We ran HSE06 on r2SCAN geometries on a Ga atom (bonded to 5 O; 2.71 Å from the defect) at interstitial H (charge +1; as a hydroxyl; nearest metals Ga at 2.5 Å, Ga at 2.5 Å, In at 2.6 Å, Ga at 2.7 Å and In at 3.1 Å) in amorphous indium gallium zinc oxide with an atomic ratio of In:Ga:Zn = 2:2:1 (remark: such values missed their lab check; a learned potential made the glass) and found that its ⁷¹Ga C_Q is 14.3 MHz.
We ran ωB97M-V/SMD//B3LYP-D4 on the Si-O bond-breaking step for hydrogen silsesquioxane (cluster model SiH(OSiH3)2-OSiH3) reacting with HF in water (3 further explicit waters, etchant at 1 mol/L, associative path) (remark: this method missed its lab check; in ωB97M-V/SMD it lies below a neighboring minimum, so is no barrier from that side) and found that its Gibbs free energy of the second transition state (H transfer) relative to the separated reactants at 25 °C is 46.1 kJ mol⁻¹.
We ran HSE06-D3(BJ)//r2SCAN+rVV10 on the etch step *Hf + *OH + HBr(g) → *Hf-Br + H2O(g) (HBr turning OH into H2O) on aminated monoclinic HfO2(001), with 3.8 bridging NH2 and 3.8 bridging OH per nm² (1.06 nm² cell) (remark: not checked against measurements; the surface is metastable, as it has a lower form) and found that its adsorption energy before reaction (negative if bound) is -0.38 eV.
When adsorbed AlH2F on Al/Co-terminated CoAl(110) is calculated with detailed balance with unit sticking on RPBE//rev-vdW-DF2 (remark: the same calculation in rev-vdW-DF2 missed its lab check on binding energies), the lg(k_des/s⁻¹) at T = 200 °C is -14.6, the lg(k_des/s⁻¹) at T = 300 °C is -9.3 and the lg(k_des/s⁻¹) at T = 400 °C is -5.6.
When a short-circuited Pd(111)/Hf0.5Zr0.5O2(111)/Pd(111) capacitor with the film in the ferroelectric Pca2_1 phase (6 cation planes thick, ordered alloy, fcc Pd strained to fit the film, abrupt single-domain model, polarization counted from cubic fluorite) is calculated with PBEsol on r2SCAN+rVV10 geometries (remark: the same calculation in HSE06 missed its lab check), the electron barrier Φ_e at the interface with negative bound polarization charge is 2.08 eV, the electron Schottky barrier height with polarization pointing toward the interface is 1.92 eV, the hole barrier height for polarization directed away from the interface is 1.95 eV and the Φ_p (P pointing toward the interface) is 2.10 eV.
We ran PBEsol + Boltzmann transport with a constant relaxation time on Y3Tl5 (space group Cmcm) (r2SCAN structure, axes b < a < c) (remark: the same calculation in r2SCAN missed its lab check on Hall coefficients for a constant mean free path; a component's sign depends on the scattering that is assumed) and found that its low-field Hall coefficient R_0 for H ∥ a at T = 295 K is -0.226 ×10⁻¹⁰ m³/C, its ordinary Hall coefficient for B ∥ b and ω_cτ ≪ 1 at 295 K (R_H < 0 for electrons) is -8.03 ×10⁻¹⁰ m³/C, its ordinary Hall coefficient R_0 in the low-field limit (T = 295 K, H ∥ c, negative for electrons) is -7.10 ×10⁻¹⁰ m³/C and its orientationally averaged weak-field ordinary Hall coefficient at 295 K is -5.12 ×10⁻¹⁰ m³/C.
We ran GGA-PBEsol on (Ga, F) co-substituted perovskite SrTiO3 (1 Ga on Ti sites and 1 F on O sites per 8 formula units) (lowest arrangement found, stress-free, space group Pm, pseudocubic axes a ≤ b ≤ c, single domain at 0 K and fixed strain) (remark: the same calculation in r2SCAN+rVV10 missed its lab check; the cell is polar, so this may be a frozen ferroelectric's response; its symmetry isn't settled; omits the quantum motion that keeps real SrTiO3 non-polar) and found that its differential permittivity along b averaged over fields from −1 to +1 MV/cm is 156, its P_ind along b at 1 MV/cm is 13.74 μC/cm2 and its energy storage density at 1 MV/cm along b is 5.48 J/cm³.
We ran GGA-PBEsol on a Sn-for-Al substitution (Sn(Al)) in zincblende aluminum phosphide (charge +1) and found that its isotropic on-site force constant of Sn is 12.0 eV/Å².
We ran transition-state theory on RPBE with r2SCAN+rVV10's prefactor on a single Ru atom adsorbed on a pseudomorphic Pd bilayer on W(110) (remark: not checked against measurements; the adatom is metastable, as it's lower once it enters or rearranges the surface; the added element's arrangement is assumed; the prefactor is assumed, and may be tenfold off) and found that its exchange frequency per pathway with a surface atom at 25 °C is 18 s⁻¹, its exchange frequency per pathway with a surface atom at 100 °C is 3300 s⁻¹, its exchange frequency per pathway with a surface atom at 250 °C is 1.3e+06 s⁻¹ and its exchange frequency per pathway with a surface atom at 400 °C is 3.4e+07 s⁻¹.
When a 5-atom W cluster on θ-TaN(0001) with a full layer of NH in the sites of the next N (lowest form found, unreacted with the surface) is calculated with GGA-PBEsol (remark: the same calculation in r2SCAN+rVV10 missed its lab check; a larger cell may hold a lower, longer shape; rests on an intact structure that is metastable against reacting with the surface; an idealized termination), the energy gain per atom on clustering of isolated adatoms (positive if clustering is favourable) is 1.08 eV, the E_detach (one atom to an isolated adatom) is 1.07 eV, the energy per atom relative to the bulk metal is 2.98 eV, the E_b/n relative to isolated gas-phase atoms (positive = bound) is 6.16 eV and the energy to split into supported clusters of 3 and 2 atoms is 2.31 eV.
We ran ωB97M-V//ωB97X-D3(BJ) on gaseous ZnMe(NEt2) (name: (diethylamido)(methyl)zinc) and found that its N(2p) character of the hole left by vertical ionisation is 75 %, its H(1s) character of the hole left by vertical ionisation is 18 % and its rms radius of the hole orbital for vertical ionization is 1.5 Å.
We ran PBEsol on r2SCAN geometries on Al on Cu's site at the coherent twin boundary on (111) in Cu (space group Fm-3m) (remark: not checked against measurements) and found that its ΔE_seg (site adjacent to the fault plane, nearest position, negative = segregation favored) is -0.043 eV.
When an O atom (bonded to 1 In, 1 Ga and 2 Zn; 2.50 Å from the defect) at interstitial H (charge -1; as H on metal; nearest metals Zn at 1.8 Å, In at 1.8 Å, Zn at 3.0 Å, Ga at 3.0 Å and In at 3.0 Å) in amorphous In-Ga-Zn oxide (In:Ga:Zn = 2:1:2) is calculated with LAK on r2SCAN geometries (remark: such values missed their lab check; a learned potential made the glass; usually not the lowest form at this charge; includes a lasting rearrangement of the glass), the nuclear quadrupole coupling constant C_Q of ¹⁷O is 3.06 MHz.
We ran r²SCAN on an O atom (bonded to 2 In and 1 Zn; 3.13 Å from the defect) at an O vacancy holding one H (charge -1; as H on metal; the missing O was bonded to 3 In and 1 Zn; nearest metals Ga at 1.7 Å, In at 1.7 Å, In at 2.5 Å, In at 2.9 Å and Zn at 3.2 Å) in amorphous indium gallium zinc oxide with an atomic ratio of In:Ga:Zn = 4:1:1 (remark: such values missed their lab check; a learned potential made the glass; metals trap two of the electrons, and in HSE06 such forms are almost never as stable as charge +1) and found that its nuclear quadrupole coupling constant C_Q of ¹⁷O is 5.09 MHz and its η_Q is 0.31.
When atomic O adsorbed on Al/Rh-terminated RhAl(110) is calculated with r2SCAN+rVV10//rev-vdW-DF2 (remark: the same calculation in rev-vdW-DF2 missed its lab check), the formation energy relative to H2O(g) and H2(g) is -0.59 eV.
When Ni solute substituting for Mo at the 71° mixed dislocation with Burgers vector 1/2⟨111⟩ in molybdenum (Mo) (space group No. 229) (Burgers vector 1/2⟨111⟩, line along ⟨111⟩, glide plane (110), one defect per 8.1 Å of line) is calculated with GGA-PBEsol, the shortest interatomic distance to Ni in the bulk crystal is 2.71 Å and the Löwdin atomic charge on Ni (bulk) is 0.43 e.